crystal & system & method & remark & result \\
\hline
diamond cubic silicon & substitutional Au neighboring substitutional Se (AuSi–SeSi), charge 0, spin 1/2, about Cs symmetry, nucleus: Si with 3 Si at 2.32 to 2.33 Å and 1 Au at 2.35 Å, 2.35 Å from the atom with the most spin & PBEsol on HSE06 geometries & not a gapped ground state in this method; sensitive to the k-mesh & net spin on the atom (in its Voronoi cell) 0.019 electrons \\
solid C12H28GeN2S2Se (SMILES CN(C)CC(C)(C)[S][Ge]1([Se-])[S]C(C)(C)C[N+]1(C)C) & molecular crystal, space group P21/c, 4 formula units per primitive cell & PBE0-D4//rev-vdW-DF2 & the same calculation in rev-vdW-DF2 missed its lab check on differences between like compounds & static sublimation energy (no vibrations) 123.7 kJ/mol; sublimation enthalpy at 298 K (estimated as the static energy minus 2RT) 118.7 kJ/mol; D4 dispersion part of the static sublimation energy 120.7 kJ/mol \\